DFT results

PBEsol on HSE06 geometries gives a pair made of a magnesium atom occupying a zinc lattice site and the oxygen self-interstitial in InGaZnO<sub>4</sub> (P2/m) (Ga and Zn ordered in rows, charge +1, spin 1/2, about Cs symmetry, nucleus: In with 6 O at 2.08 to 2.24 Å, 2.23 Å from the atom with the most spin, mean of 2 alike) (remark: the isotropic part lacks core polarization) a ¹¹⁵In isotropic hyperfine constant of -33.8 MHz and an axial component of the ¹¹⁵In hyperfine tensor, (A∥ − a<sub>iso</sub>)/2 of -0.79 MHz.